Simulation summary

r²SCAN+rVV10 gives tetrakis(dimethylamido)hafnium adsorbed on a full inhibitor layer of octylphosphonic acid (bound by OctPO3H2 + OH* → PC8H17O3* + H* + H2O; 5.0 per nm²), less one molecule per cell, on amorphous HfO2 film surface with an areal OH density of 6.7/nm² (1.19 nm² cell) (remark: not checked against measurements; one patch of a glass that a learned potential made; the reference layer relaxed to a lower form) a molecular adsorption energy (negative if bound) of -0.73 eV.

transition-state theory on r²SCAN+rVV10 predicts that the reaction C2H2N3* + H2O → triazole + OH* at a full inhibitor layer of 1,2,4-triazole (bound by triazole → C2H2N3* + ½ H2; 5.4 per nm²) on clean Cu(111) surface (1.48 nm² cell, gas at 10 Pa) (remark: this method missed its lab check on layers' densities and losses; an upper limit; from a constrained structure, not a true saddle; includes a rearrangement of the surface; other bonds change too; with estimated vibrations) has a Arrhenius activation energy of the reaction from the adsorbed state (250 °C) of 0.35 eV, a log10 of the prefactor of the reaction from the adsorbed state in s⁻¹ (250 °C) of 15.3 and a log10 of the rate constant of the reaction from the adsorbed state in s⁻¹ (250 °C) of 12.0.

transition-state theory on rev-vdW-DF2//r²SCAN+rVV10 predicts that the reaction Ru(EtCp)2 → C14H17Ru* + H* (by C-H scission; Ru(EtCp)2 = bis(ethylcyclopentadienyl)ruthenium) at a full inhibitor layer of pyridine (bound by pyridine → C5H4N* + H*; 2.0 per nm²), less one molecule per cell, on OH-terminated a-MoO3 (4.1 OH/nm²) as a model for molybdenum native oxide (1.46 nm² cell, gas at 10 Pa) (remark: not checked against measurements; an unconfirmed saddle; its electronic state is in doubt; one patch of a glass that a learned potential made; with estimated vibrations) has a log10 of the rate constant of the reaction from the adsorbed state in s⁻¹ (250 °C) of -8.1.

r²SCAN+rVV10 gives the reaction MoO2Br2 → MoO2Br* + Br* on OH-terminated disordered RuO2 layer on Ru(0001) at 3.8 OH/nm², modelling native ruthenium oxide (1.57 nm² cell) (remark: this method missed its lab check on barriers; one patch of a glass that a learned potential made; the saddle may be that of another motion) a transition-state energy (relative to the separated reactants) of -1.08 eV.

transition-state theory on HSE06-D3(BJ)//r²SCAN+rVV10 gives the reaction N-H* + MoCp2H2 → N-MoH(C5H5)2* + H2 (MoCp2H2 = bis(cyclopentadienyl)dihydridomolybdenum) at a full inhibitor layer of acetic acid (bound by AcOH + NH2* → C2H3O2* + NH3; 4.3 per nm²), less one molecule per cell, on a-Si3N4 with 4.3 NH2/nm² and 4.3 NH/nm² (1.16 nm² cell, gas at 10 Pa) (remark: not checked against measurements; a structure isn't fully relaxed; from a constrained structure, not a true saddle; its edge-sharing tetrahedra may be unusually reactive; one patch of a glass that a learned potential made; the slab has a lower form; with estimated vibrations) a log10 of the rate constant of the reaction from the adsorbed state in s⁻¹ (250 °C) of -21.3.

transition-state theory on r²SCAN+rVV10 gives the reaction [C6H5N]H* + Ru(EtCp)2 → [C6H5N]Ru(EtCp)* + EtCpH (Ru(EtCp)2 = bis(ethylcyclopentadienyl)ruthenium) at a full inhibitor layer of aniline (bound by aniline → C6H6N* + H*; 2.7 per nm²), less one molecule per cell, on bare amorphous Al2O3 (1.11 nm² cell, gas at 10 Pa) (remark: not checked against measurements; one patch of a glass that a learned potential made; with estimated vibrations) a log10 of the reverse rate constant in s⁻¹ (250 °C) of 1.0, a Arrhenius activation energy of desorption of the gaseous product (250 °C) of 0.68 eV, a log10 of the prefactor of desorption of the gaseous product in s⁻¹ (250 °C) of 17.9, a log10 of the rate constant of desorption of the gaseous product in s⁻¹ (250 °C) of 11.4 and a log10 of the reaction probability per collision (250 °C) of -28.5.

transition-state theory on HSE06-D3(BJ)//r²SCAN+rVV10 predicts that tricarbonyl(trimethylenemethane)ruthenium adsorbed on a full inhibitor layer of butylphosphonic acid (bound by BuPO3H2 → PC4H10O3* + H*; 2.8 per nm²) on native oxide of Co metal (wurtzite CoO(0001) model, 5.7 bridging OH groups per nm²) (1.40 nm² cell) (remark: not checked against measurements; with estimated vibrations) has a Arrhenius activation energy of molecular desorption (250 °C) of 0.51 eV, a log10 of the rate constant of molecular desorption in s⁻¹ (150 °C) of 11.5 and a log10 of the rate constant of molecular desorption in s⁻¹ (250 °C) of 12.6.

transition-state theory on ωB97M-V//r²SCAN+rVV10 gives the reaction Ru(tmm)(CO)3 → Ru(tmm)(CO)2* + CO (Ru(tmm)(CO)3 = tricarbonyl(trimethylenemethane)ruthenium) at a full inhibitor layer of octylphosphonic acid (bound by OctPO3H2 + OH* → PC8H18O3* + H2O; 4.1 per nm²) on amorphous SiO2 with 4.1 OH per nm² (1.45 nm² cell, gas at 10 Pa) (remark: not checked against measurements; from a constrained structure, not a true saddle; one patch of a glass that a learned potential made; the final products' energy is unknown; the slab has a lower form; with estimated vibrations) a log10 of the net rate per site in s⁻¹, ignoring competing reactions (150 °C) of -65.7, a log10 of the net rate per site in s⁻¹, ignoring competing reactions (250 °C) of -53.5 and a log10 of the net rate per site in s⁻¹, ignoring competing reactions (350 °C) of -45.2.

r²SCAN+rVV10 predicts that the reaction Ru(dmbd)(CO)3 → Ru(dmbd)(CO)2* + CO* (Ru(dmbd)(CO)3 = tricarbonyl(2,3-dimethylbutadiene)ruthenium) on bare WC(0001), ending in W (0.88 nm² cell) (remark: not checked against measurements; other bonds change too) has a reaction energy (from the separated reactants to the adsorbed products, with the surface annealed) of -5.33 eV.

rev-vdW-DF2//r²SCAN+rVV10 gives the reaction Ru(tmm)(CO)3 → Ru(tmm)(CO)2* + CO* (Ru(tmm)(CO)3 = tricarbonyl(trimethylenemethane)ruthenium) at a full inhibitor layer of butanoic acid (bound by nPrCOOH → C4H7O2* + ½ H2; 5.6 per nm²), less one molecule per cell, on pristine TiN(100) (1.78 nm² cell) (remark: not checked against measurements; its electronic state is in doubt) a reaction energy (from the separated reactants to the adsorbed products) of 0.72 eV.

transition-state theory on rev-vdW-DF2//r²SCAN+rVV10 predicts that the reaction Ru(tmm)(CO)3 → C7H5O3Ru* + H* (by C-H scission; Ru(tmm)(CO)3 = tricarbonyl(trimethylenemethane)ruthenium) at a full inhibitor layer of pyridine (bound by pyridine → C5H4N* + ½ H2; 4.7 per nm²) on clean W(110) surface (1.48 nm² cell, gas at 10 Pa) (remark: not checked against measurements; assumes that the H is carried off; from a constrained structure, not a true saddle; the inhibitors move aside, over an unknown barrier; the top may be a constrained point on the way into the layer; with estimated vibrations) has a log10 of the net rate per site in s⁻¹, ignoring competing reactions (150 °C) of -29.4.

transition-state theory on r²SCAN+rVV10 gives the reaction HfCl4 → HfCl3* + Cl* at a full inhibitor layer of p-toluidine (bound by toluidine → C7H8N* + ½ H2; 1.9 per nm²) on clean Ru(0001) surface (1.57 nm² cell, gas at 10 Pa) (remark: not checked against measurements; an unconfirmed saddle; the inhibitors move aside, over an unknown barrier; the top may be a constrained point on the way into the layer; with estimated vibrations) a Arrhenius activation energy of the reaction from the adsorbed state (250 °C) of 0.16 eV, a log10 of the prefactor of the reaction from the adsorbed state in s⁻¹ (250 °C) of 13.1, a log10 of the rate constant of the reaction from the adsorbed state in s⁻¹ (250 °C) of 11.5, a log10 of the reverse rate constant in s⁻¹ (250 °C) of 9.9 and a log10 of the forward rate per site in s⁻¹, ignoring the reverse reaction (250 °C) of 4.1.

optB88-vdW//r²SCAN+rVV10 gives the reaction Ru(EtCp)* + H2 → RuH(EtCp)* + H* (with that H on an atom that held the fragment) on amorphous Ta2O5 carrying chemisorbed O-Ru(EtCp)* (from Ru(EtCp)(dmpd) + O-H*, Hdmpd eliminated), 4.7 OH per nm² (1.27 nm² cell) (remark: not checked against measurements; a bond of the adsorbed molecule is much longer than in the gas; one patch of a glass that a learned potential made; the precursor's own reaction is doubtful; the slab has a lower form) an activation barrier (from the adsorbed state) of 1.24 eV.

transition-state theory on rev-vdW-DF2//r²SCAN+rVV10 gives the reaction hexyne → C6H9* + H* (by C-H scission, with the H going to the surface's N; hexyne = 3-hexyne) on bare cubic TaN(100), distorted (1.54 nm² cell, gas at 10 Pa) (remark: this method missed its lab check on sticking probabilities; a structure isn't fully relaxed; its electronic state is in doubt; the ideal slab's distortion is peculiar to this cell; with estimated vibrations) a log10 of the rate constant of the reaction from the adsorbed state in s⁻¹ (250 °C) of -0.6.

transition-state theory on r²SCAN+rVV10 predicts that tetrakis(dimethylamido)hafnium adsorbed on a full inhibitor layer of butanethiol (bound by BuSH → C4H9S* + H*; 2.5 per nm²), less one molecule per cell, on pristine TiC(100) (1.21 nm² cell) (remark: not checked against measurements; crowded by its periodic images; with estimated vibrations) has a Arrhenius activation energy of molecular desorption (250 °C) of 2.06 eV, a log10 of the prefactor of molecular desorption in s⁻¹ (250 °C) of 22.5, a log10 of the rate constant of molecular desorption in s⁻¹ (150 °C) of -2.2, a log10 of the rate constant of molecular desorption in s⁻¹ (250 °C) of 2.6 and a log10 of the rate constant of molecular desorption in s⁻¹ (350 °C) of 5.7.

optB88-vdW//r²SCAN+rVV10 predicts that the reaction Mo(NtBu)2(NMe2)* + H2 → MoH(NtBu)(NHtBu)(NMe2)* on Cu2O(100) with 5.6 bridging OH per nm² (a model of copper's native oxide), carrying the product of O-H* + Mo(NtBu)2(NMe2)2 → O-Mo(NtBu)2(NMe2)* + HNMe2 (1.43 nm² cell) (remark: not checked against measurements) has a reaction energy (from the separated reactants to the adsorbed products) of 0.34 eV.